| Crystal | Space group | System | Theory | Remark | Result |
|---|---|---|---|---|---|
| amorphous In-Ga-Zn oxide (In:Ga:Zn = 2:1:3) | - | O atom (bonded to 2 In, 1 Ga and 1 Zn at 1.89 to 2.30 Å), defect-free, quenched sample 7 | HSE06 on r2SCAN geometries | such values missed their lab check; a learned potential made the glass; the sign means little, as η is near 1 | ¹⁷O QCC (C_Q) 1.28 MHz |
| cubic InAs | F-43m | Mn atom occupying an In lattice site, 1 × 10^20 defects per cm^3, each with charge -1 and 5 unpaired electrons, no phonon scattering by free carriers | r2SCAN + T-matrix and Boltzmann transport | this method missed its lab check on dopants that give free carriers; leaves out scattering by the defect's spin or reorientation; the change in the bonds probably reaches beyond the atoms calculated; the host's gap nearly or wholly closes in this functional | κ_lat at 300 K with the defects modeled as pure mass disorder 21.0 W/(m K) |
| zinc-blende Si0.5Ge0.5 | - | pair made of an interstitial F atom and a P atom occupying a Ge lattice site, atomically ordered alloy, C_3v-symmetric defect with q = 0 | HSE06 at r2SCAN's lattice | - | F–Si bond length at the defect (64-site supercell, single k-point) 1.762 Å; average P–Si bond length (3 bonds of the defect P, 64-site supercell, single k-point) 2.338 Å |
| gallium zinc oxide (amorphous, 5 Ga per 1 Zn) | - | Ga atom (neighbours O at 1.87, 1.92, 1.96 and 1.97 Å; H at 1.69 Å; nearest metal Zn at 2.77 Å; 1.69 Å from the defect) at an O vacancy holding two H (charge 0; as two H on metals; the missing O was bonded to 3 Ga; nearest metals Ga at 1.8 Å, Ga at 2.1 Å, Ga at 2.2 Å, Ga at 3.1 Å and Zn at 3.4 Å) | LAK ΔSCF on r2SCAN geometries | not checked against measurements; a learned potential made the glass | XPS chemical shift ΔEb of the Ga 2p level relative to its mean in the defect-free film -0.02 eV |
| 4H-SiC | - | pair made of an interstitial N atom and an As atom occupying a Si lattice site, 4H polytype, charge 0, C1 symmetry, local vibrational mode: the 2nd highest of 2 | RPBE at r2SCAN's lattice | may lie within the host's longitudinal optical band | harm. freq. 964 cm⁻¹ |
| ordered Hf0.5Zr0.5O2 | Pc | pair made of a W atom occupying a Hf lattice site and a Ga atom occupying a Hf lattice site, polar orthorhombic phase, Hf and Zr in alternate (001) planes, charge 0, spin 1/2, about C1 symmetry, nucleus: Zr with 7 O at 2.06 to 2.27 Å, 3.39 Å from the atom with the most spin | DD-PBE0 on HSE06 geometries | hardly checked against measurements for such a metal; the isotropic part lacks core polarization | ⁹¹Zr dipolar hyperfine term T (A∥ = a_iso + 2T) -0.77 MHz |
| Pca2₁ Hf0.5Zr0.5O2 with 3.12% Y on cation sites and 1.56% H on anion sites | - | no applied stress, one quasirandom Zr16Hf15YO63H supercell, single-domain homogeneous reversal, Pbcm-mediated, O crossing from one side of the cation planes to the other | r2SCAN+rVV10 | not checked against measurements | polarization switching barrier 144.6 meV per formula unit; energy of the polarization-reversed state with respect to the starting state, for a fixed dopant arrangement 0.9 meV per formula unit; spontaneous polarisation along c, taken as half the switched charge 66.7 μC/cm² |
| indium zinc oxide (amorphous, 5 In per 1 Zn) | - | Zn atom (neighbours O at 1.89, 2.02, 2.03 and 2.05 Å; nearest metal In at 2.77 Å; 1.33 Å from the defect) at an O vacancy (charge +2; the missing O was bonded to 3 In and 1 Zn; nearest metals Zn at 1.3 Å, In at 2.3 Å, In at 2.4 Å, In at 2.9 Å and Zn at 3.2 Å) | LAK on r2SCAN geometries | such values missed their lab check; a learned potential made the glass; includes a lasting rearrangement of the glass | ⁶⁷Zn quadrupole coupling C_Q (eQV_zz/h) -24.5 MHz; electric field gradient asymmetry parameter 0.33 |
| OsAl | Pm-3m | unsupported 1.12-nm-thick nanosheet with (111) faces, made, 13 atomic layers thick, Al-terminated top and bottom, current in the [10-1] direction at 300 K | r²SCAN | not checked against measurements | ballistic Landauer conductance per unit width at μ − EF = -0.2 eV 11.8 G₀/nm; ballistic Landauer conductance per unit width at μ − EF = -0.1 eV 12.2 G₀/nm; ballistic Landauer conductance per unit width at μ − EF = +0.1 eV 10.3 G₀/nm; ballistic Landauer conductance per unit width at μ − EF = +0.2 eV 10.1 G₀/nm |
| decomposition of surface-bound CH3CH2I to surface-bound C2H5 and I on Rh(111) with 9.9 coadsorbed CO per nm² | - | lateral cell area: 1.01 nm² | harmonic transition-state theory on optB88-vdW//rev-vdW-DF2 | the same calculation in rev-vdW-DF2 missed its lab check on clean surfaces' barriers; any barrier to entering the layer is left out | log₁₀ of the reaction probability per gas-surface collision at 300 °C, without blocking by the layer -4.6 |
| pristine Cu2O(111) | - | C atom (in CH3; bonded to 3 H, and to O of the surface; one of 2 alike) of reacted AlMe3 (split into CH3Al (on O), CH3 (on O) and CH3CuO (with CuO from the slab, with no bond to the surface)), coverage 0.81 × 10¹⁴ cm⁻² | r2SCAN ΔSCF on r2SCAN+rVV10 geometries | its lab check passed, but had no case like this; another termination may be more stable; the surface is metastable, as it has a lower form; includes a rearrangement of the slab; other products may be lower; less sure, as electrons probably drifted into a level that the hole pulls down | C 1s binding energy (referenced to the vacuum level of the adsorbate-free surface, calibrated to one measured line) 291.22 eV |
| Al0.25Ga0.75N capped with SiO2 on its polar surfaces | - | O atom (bonded to 1 Si at 1.60 Å and 1 Ga at 1.81 Å with an angle of 120°; 3.1 Å from the defect's centre; 0.9 Å into the amorphous SiO2 from the interface at the metal face (0001) of Al0.25Ga0.75N) at a Ga dangling bond (backed by three N) (charge 0; spin moment 1 μB; 0.5 Å into the Al0.25Ga0.75N from the interface at the metal face (0001) of Al0.25Ga0.75N) in a stack | PBEsol ΔSCF on HSE06 geometries | atoms' shifts narrowly missed their lab check; one small model of the interface; the mean of any spin-split line | ΔBE (O 1s, same atom, with defect minus without) 0.01 eV |
| clean Si(001)-2×1, strained by +3.0% in its plane | - | neutral Sn atom on Si's site, 2.51 nm² cell | rev-vdW-DF2//r2SCAN+rVV10 | r2SCAN+rVV10 missed its lab check | segregation energy from layer 9 to the surface layer, negative if favorable -0.92 eV; ΔE(9→2), negative when favorable -0.32 eV; ΔE(9→3) between dimer rows, negative when favorable -0.37 eV; segregation energy from the ninth to the third atomic layer (under a dimer row), negative if favourable -0.08 eV; segregation energy from layer 9 to layer 4 (between dimer rows), negative if favorable -0.25 eV; E_seg, 9th → 4th layer, under a dimer row (negative if favorable) 0.13 eV |
| amorphous In-Zn oxide (In:Zn = 1:5) | - | O atom (bonded to 1 In and 3 Zn; 3.19 Å from the defect) at an O vacancy (charge 0; the missing O was bonded to 1 In and 3 Zn; nearest metals Zn at 1.5 Å, Zn at 2.0 Å, Zn at 2.4 Å, In at 2.5 Å and Zn at 3.1 Å) | r²SCAN | such values missed their lab check; a learned potential made the glass | ¹⁷O QCC (C_Q) 1.60 MHz; electric field gradient asymmetry parameter 0.50 |
| Ru | P63/mmc | ordered alloy with Cd on 1 of 16 Ru sites, neutral Ru15Cd cell of symmetry P-6m2, in tension along [0001], other stresses relaxed | RPBE | not checked against measurements; earlier instabilities weren't tested; the pure host has one before its peak | theoretical tensile strength, taken at the first true-stress peak 26.8 GPa; engineering tensile strain at peak stress 15 %; relative change in theoretical tensile strength σth vs. the pure host -32.6 % |
| m-HfO2(-111) fluorinated to 18.3 F atoms/nm² | - | one impact of a neutral 50 eV Ar atom, incident along the normal, aimed at a point 0.1 Å from the middle of the widest gap between the top atoms, on a line that passes 1.73 Å from F 1.0 Å above the top and 1.85 Å from F 0.3 Å above the top, slab at 0 K | r2SCAN molecular dynamics | the total energy wasn't well conserved; one trajectory, not a mean | kinetic energy of all atoms neither sputtered nor reflected at the end of the run (534 fs) 7.35 eV; final potential energy gain after 534 fs 10.53 eV; heat carried away to the surrounding material via damping during the entire 534 fs simulation 19.00 eV |